First-principles data

According to PBE+D3(BJ), Si3P4 (P63/m) (pressure: 1 GPa) has a calculated energy gap of 0.0 eV.

At the DFT (LDA) level, GeBiSbS4 (R3m) (+2% biaxial strain in the (0001) plane, other dimensions held) shows a calculated energy gap of 0.3 eV.

At the HSE03 level, Hf4S7Se (R3m) shows a calculated energy gap of 1.1 eV.

According to HSE06@PBE, HfZrO4 (R-3m) (at 4.5 GPa) has a calculated energy gap of 5.5 eV.

According to HSE06@PBE, SnGeO4 (P21/c) has a calculated energy gap of 2.4 eV.

According to DFT (LDA), a sheet of Mo2SSe3 has a calculated energy gap of 1.6 eV.

According to DFT (r2SCAN), Al3B5N8 (P3m1) has a calculated energy gap of 0.0 eV.

According to DFT-PBE, ScAlO3 (R32) has a calculated energy gap of 4.4 eV.